Computed values

We ran DFT (PBE) on InGaO3 in R32 and found that its cell parameter a is 5.345 Å, its lattice parameter c is 14.12 Å, its ρ_calc is 6.631 g/cm^3, its average distance from each atom to its closest neighbor is 2.057 Å, its shortest Ga–neighbor distance in the first coordination shell is 2.007 Å and its maximum first-shell Ga–neighbour separation r_max is 2.103 Å.
When TiGeO4 in Cmmm (-1% biaxial strain parallel to (100)) is calculated with DFT (PBE), the cell parameter a is 6.503 Å, the unit-cell parameter b is 6.440 Å, the lattice parameter c is 2.891 Å, the ρ_calc is 5.061 g/cm^3, the average distance from each atom to its closest neighbor is 1.918 Å and the shortest Ti–neighbor distance in the first coordination shell is 1.940 Å.
When tetragonal Ruddlesden-Popper Sr3Hf2O7 in I4/mmm (under uniaxial strain of -2.4% in the [110] direction) is calculated with DFT (PBE), the cell parameter a is 4.101 Å, the lattice parameter c is 21.12 Å, the ρ_calc is 6.846 g/cm^3, the average distance from each atom to its closest neighbor is 2.190 Å, the shortest Hf–neighbor distance in the first coordination shell is 2.051 Å and the maximum first-shell Hf–neighbour separation r_max is 2.099 Å.
When Sc5FeSb9 in P4/n is calculated with DFT (PBE), the cell parameter a is 8.964 Å and the lattice parameter c is 8.934 Å.
When NbWMo2S8 in Pmm2 (under uniaxial strain of -3% in the [100] direction) is calculated with PBE+D3(BJ), the cell parameter a is 3.094 Å, the unit-cell parameter b is 11.98 Å, the lattice parameter c is 5.567 Å, the ρ_calc is 5.835 g/cm^3, the average distance from each atom to its closest neighbor is 2.398 Å and the shortest Nb–neighbor distance in the first coordination shell is 2.424 Å.
We ran DFT (PBEsol) on Co2NiCu2Al5 in P4mm (-0.75% biaxial strain in the (001) plane) and found that its cell parameter a is 2.833 Å, its lattice parameter c is 14.86 Å, its ρ_calc is 6.106 g/cm^3, its average distance from each atom to its closest neighbor is 2.469 Å, its shortest Cu–neighbor distance in the first coordination shell is 2.550 Å and its maximum first-shell Cu–neighbour separation r_max is 3.042 Å.
When Na2MnO2 in C2/c is calculated with PBE+U, the cell parameter a is 12.64 Å, the unit-cell parameter b is 12.25 Å, the lattice parameter c is 6.160 Å and the conventional-cell β is 117.7 deg.
We ran PBE+D3(BJ) on CuInBr4 in C2/m and found that its cell parameter a is 12.60 Å, its unit-cell parameter b is 3.890 Å, its lattice parameter c is 6.663 Å, its ρ_calc is 5.145 g/cm^3, its average distance from each atom to its closest neighbor is 2.667 Å and its conventional-cell β is 100.1 deg.